## the gas-phase dissociation Cu(dmap)2⁺ → Cu(dmap) + dmap⁺ (rearranged), dmap: 1-dimethylamino-2-propoxo
ωB97M-V//ωB97X-D3(BJ) results
remark: not checked against measurements
dissociation energy at 0 K: 1.75 eV